First-principles data

Compound & Functional & Remark & Energy barrier for Si interstitial or interstitialcy migration along [22-1] [eV] \\
\hline
Si diffusion along a Σ9 symmetric tilt grain boundary in bcc W with (114) boundary plane and [1-10] tilt axis & PBEsol & the same calculation in r2SCAN missed its lab check; may depend on the cell's width & 4.23 \\